Calculated properties

| Crystal | Symmetry | Functional | Result |
|---|---|---|---|
| PuLi3S3 | R-3 | HSE06 hybrid DFT | computed minimum direct band gap 2.45 eV |
| HgBrCl | P2_1/m | HSE06 hybrid DFT | computed minimum direct band gap 3.57 eV; computed fundamental gap including spin–orbit effects 3.31 eV; computed direct band gap with SOC 3.48 eV |
| C30H32N6NiO4P2S4 | P-1 | HSE06 hybrid DFT | computed minimum direct band gap 1.68 eV |
| NpCeTl2O6 | Fm-3m | r2SCAN+U | computed minimum direct band gap 1.63 eV; computed fundamental gap including spin–orbit effects 1.40 eV |
| CsH5P2O8 | P2_1/c | HSE06 hybrid DFT | computed minimum direct band gap 7.47 eV; computed fundamental gap including spin–orbit effects 7.45 eV |
| C12H5Cl5 | P-1 | HSE06 hybrid DFT | computed minimum direct band gap 4.47 eV; computed fundamental gap including spin–orbit effects 4.36 eV |
| MgCs6Cl8 | Fm-3m | HSE06 hybrid DFT | computed minimum direct band gap 5.54 eV; computed fundamental gap including spin–orbit effects 5.43 eV |
| Na2Ca3CeSe6 | C2/m | HSE06 hybrid DFT | computed minimum direct band gap 2.03 eV; computed fundamental gap including spin–orbit effects 1.70 eV; computed direct band gap with SOC 1.80 eV |